{"formula": "gas-phase reaction Y(OiPr)3 + NH3 → Y(NH2)(OiPr)2 + iPrOH", "xc": "ωB97M-V//PBE0-D3(BJ)", "remark": "not checked against measurements; the saddle lies below the separated products; the reactants first form a complex; the barrier from the reactants' complex may be much higher", "enthalpy of activation at 298 K (one step, relative to separated reactants) [kJ/mol]": -30.2, "ΔG^‡ at 298 K, 1 bar for one step, referenced to isolated reactants [kJ/mol]": 23, "ΔG^‡ at 500 K, 1 bar for one step, referenced to isolated reactants [kJ/mol]": 60, "ΔG^‡ at 700 K, 1 bar for one step, referenced to isolated reactants [kJ/mol]": 97}
{"formula": "gas-phase reaction NHCHCHNH → NHCHCN + H2", "xc": "r²SCAN+rVV10//PBE0-D3(BJ)", "remark": "the same calculation in ωB97M-V missed its lab check on main-group barriers", "enthalpy barrier at 298 K for one step [kJ/mol]": 378.1}
{"formula": "gas-phase reaction Sc(MeCp)3 + NH3 → Sc(MeCp)2(NH2) + MeCpH", "xc": "ωB97M-V//PBE0-D3(BJ)", "remark": "not checked against measurements; the barrier from the reactants' complex may be much higher", "enthalpy of activation at 298 K (one step, relative to separated reactants) [kJ/mol]": 24.9, "ΔG^‡ at 298 K, 1 bar for one step, referenced to isolated reactants [kJ/mol]": 69, "ΔG^‡ at 500 K, 1 bar for one step, referenced to isolated reactants [kJ/mol]": 99, "ΔG^‡ at 700 K, 1 bar for one step, referenced to isolated reactants [kJ/mol]": 129}
{"formula": "the gas-phase reaction CH3CH2SH + Si(OH)3(Si(OH)3) → SiH(OH)3 + Si(OH)3(SCH2CH3)", "case": "second reactant: a molecular model of an oxygen vacancy, which is an Si-Si bond; surface modeled: silica", "xc": "PW6B95-D3(BJ)//ωB97X-D3(BJ)", "remark": "not checked against measurements", "enthalpy of the singlet transition state relative to the separated reactants at 298 K [kJ/mol]": 158.6}
{"formula": "SiH₂Cl₂ + SiHCl₃ → SiHCl₂SiCl₃ + H₂ (silylation, gas phase)", "xc": "PW6B95-D3(BJ)//ωB97X-D3(BJ)", "remark": "not checked against measurements", "enthalpy of the singlet transition state relative to the separated reactants at 298 K [kJ/mol]": 263.6}
{"formula": "the gas-phase reaction Be(NMe2)2 → BeH(NMe2) + MeN=CH2", "xc": "PBE0-D3(BJ)", "remark": "not checked against measurements; the saddle lies below the separated products", "one-step enthalpic barrier at 298 K [kJ/mol]": 166.7, "one-step activation entropy at 298 K and 1 bar [J/(mol K)]": 6}
{"formula": "gas-phase reaction BMe2(NEt2) → BMe2(NHEt) + C2H4", "xc": "r²SCAN-D4//PBE0-D3(BJ)", "remark": "not checked against measurements", "one-step enthalpic barrier at 298 K [kJ/mol]": 330.4}
{"formula": "the gas-phase abstraction SiHCl3 + CH3 → SiHCl2 + CH3Cl", "xc": "PBE0-D3(BJ)//ωB97X-D3(BJ)", "remark": "the same calculation in ωB97M-V missed its lab check on activation energies", "enthalpic barrier at 298 K from infinitely separated reactants along the doublet reaction path [kJ/mol]": 115.5}
{"formula": "gas-phase ligand-exchange reaction WCl₆ + AlH(CH₃)₂ → WHCl₅ + Al(CH₃)₂Cl", "xc": "r²SCAN-D4//ωB97X-D3(BJ)", "remark": "not checked against measurements", "enthalpy of the singlet transition state relative to the separated reactants at 298 K [kJ/mol]": 17.2}
{"formula": "the gas-phase reaction HfCp2Cl2 + Si(OH)(NH2)3 → Hf(OSi(NH2)3)Cp2Cl + HCl", "case": "second reactant: a molecular model of a silanol on nitride; surface modeled: silicon nitride", "xc": "r²SCAN-D4//ωB97X-D3(BJ)", "remark": "not checked against measurements; the saddle lies below the separated products", "enthalpy of the singlet transition state relative to the separated reactants at 298 K [kJ/mol]": -7.6}
{"formula": "the gas-phase reaction B(OMe)3 + H2O → B(OH)(OMe)2 + MeOH", "xc": "ωB97M-V//PBE0-D3(BJ)", "remark": "not checked against measurements; the barrier from the reactants' complex may be much higher", "enthalpy of activation at 298 K (one step, relative to separated reactants) [kJ/mol]": 91.2, "ΔG^‡ at 298 K, 1 bar for one step, referenced to isolated reactants [kJ/mol]": 134, "ΔG^‡ at 500 K, 1 bar for one step, referenced to isolated reactants [kJ/mol]": 164, "ΔG^‡ at 700 K, 1 bar for one step, referenced to isolated reactants [kJ/mol]": 193}
{"formula": "gas-phase reaction Nb(NtBu)H(NEt2)2 → Nb(NtBu)(NEt2) + HNEt2", "xc": "r²SCAN-D4//PBE0-D3(BJ)", "remark": "not checked against measurements; the saddle lies below the separated products; the products need a change of spin", "one-step enthalpic barrier at 298 K [kJ/mol]": 215.1}